DFT results

Compound	Space group	Case	lab value	Theory	Remark	Result
Pd9WMg2	P4/mmm	(113) facet	-	r²SCAN	-	E_vac − E_F 4.74 eV
Nb14S5	Pnma	B interstitial defect (B_i)	-	r²SCAN	-	single-atom boron binding energy in the host 0.45 eV; effective volume of one added boron atom 8.3 Å³; net cell magnetic moment change ΔM for one added B atom 0.00 μ_B
NbTiBi2NdO9	P2_1	-	-	r²SCAN	4f moments left out	net magnetic moment μ 0.00 μ_B/atom
Cr2MoC	Cmcm	(023) facet, treated as non-magnetic	-	r²SCAN	-	E_surf 3.18 J m⁻²
Al4CdAs4Se	R3m	-	-	HSE06 with spin-orbit coupling where it matters, at 300 K	-	m*_DOS,h (HSE06) 0.63 m₀
ZrIn8Si7O28	Cm	-	-	r2SCAN, from the elastic constants	-	longitudinal elastic wave velocity of the polycrystalline aggregate 6.82 km s⁻¹; polycrystalline shear wave velocity v_s 3.44 km s⁻¹; Debye temperature θ_D calculated from elastic constants 494 K
W3Nb2Ta4	I4/mmm	(110) facet, slab: large	-	RPBE	-	CO adsorption energy (RPBE) -2.05 eV
TiBa3O5	I4/mcm	-	-	r2SCAN+rVV10	-	enthalpy of formation -3.24 eV atom⁻¹
Fe2Ba2O7	R3m	-	-	r²SCAN	the magnetic order is undecided	largest local moment 2.51 μ_B; magnetic polarization J 0.00 T; abs((N_↑ − N_↓)/(N_↑ + N_↓)) at E_F 0.00 %
ThSbTe	P4/nmm	-	-	r2SCAN+rVV10	-	bulk modulus B_0 76 GPa
Fe3Al2Si3	P-1	(011) surface, no spin	-	r2SCAN+rVV10	-	E_surf 2.35 J m⁻²
Ta8TiBa7O16N8	Pm	-	-	r²SCAN	-	calculated density 8.31 g/cm³; decomposition energy (negative if stable) 138 meV/atom; cohesive energy 6.69 eV atom⁻¹
monoclinic Sr2SiO4	-	-	-	HSE	-	theoretical E_gap 6.31 eV
Ge2Se3	P2_1/c	-	-	r2SCAN+rVV10	-	bulk modulus B_0 23 GPa
CuGeAsS	Pmn2_1	-	-	r²SCAN	-	calculated density 5.03 g/cm³; decomposition energy (negative if stable) 19 meV/atom; cohesive energy 3.64 eV atom⁻¹
hexagonal InYO3	P6_3cm	(11-20) facet	-	PET-MAD, on structures that it relaxed and DFT didn't	on (11−20), with the saddle 0.81 eV below the gas	energy barrier for dissociating gaseous H2O on the surface from a machine learning force field (MLFF), with structures optimised by the same model 0.00 eV
Cu2SrGeS4	P3_221	-	-	the study of doping limits (r2SCAN+rVV10, against HSE06's band edges)	-	n-type doping limit below the CBM 1.13 eV; p-type dopability limit above the valence band edge -0.16 eV
Pd5SnP	P4/mmm	(112) surface	-	r²SCAN	-	E_vac − E_F 4.77 eV
Pb16O15Se	Cm	-	-	r2SCAN+rVV10	-	volume 20.2 Å³ per atom
IrNi3La2Si4	P4mm	-	-	r²SCAN	-	net magnetic moment μ 0.00 μ_B/atom
MgGd2O4	Pnma	-	-	HSE	-	theoretical E_gap 4.59 eV
SrS2	I4/mcm	-	-	r2SCAN+rVV10	-	volume 23.6 Å³ per atom
GaCu2Se2S	Cc	-	-	r²SCAN	-	shear modulus 27 GPa; E-modulus 72 GPa
Sb3AsTe6	Cm	-	-	r2SCAN+D4	-	volume 32.0 Å³ per atom
alpha-Sr2V2O7	P-1	interstitial H	-	r²SCAN	-	single-atom hydrogen binding energy in the host -0.41 eV; effective volume of one added hydrogen atom 1.2 Å³; net cell magnetic moment change ΔM for one added H atom 1 μ_B
ZrLaSbO6	P312	-	-	HSE	-	theoretical E_gap 5.08 eV
Fe2Co3Ga	P-3m1	-	-	r²SCAN	-	majority-minus-minority spin polarisation of the current 99 %; ħω_p (minimum over directions) 4.52 eV; maximum directional plasma frequency ω_p,max 5.68 eV; ρλ product 15.4 10⁻¹⁶ Ω m²; minimum ρλ over the transport axes 13.8 10⁻¹⁶ Ω m²; resistivity–mean free path product along the least favorable axis 20.4 10⁻¹⁶ Ω m²
3R-NbS2	-	-	density 4.4 g/cm³ (rhombohedral, 298 K)	r2SCAN+rVV10	-	calculated density 4.40 g/cm³; decomposition energy (negative if stable) 0 meV/atom
AlZn3Pt4	I4/mmm	(114) facet	-	RPBE	-	E_ads(H) from RPBE -0.21 eV; CO adsorption energy (RPBE) -0.976 eV; E_ads(H) − E_ads(CO) (RPBE) 0.77 eV
Pd5ScSb	P4/mmm	-	-	r²SCAN	-	bulk modulus B_0 148 GPa
GaRh3Mg3	Cmmm	-	-	r²SCAN	-	enthalpy of formation -0.57 eV atom⁻¹
orthorhombic RhDyO3	-	(021) facet	-	r²SCAN	-	E_surf 2.01 J m⁻²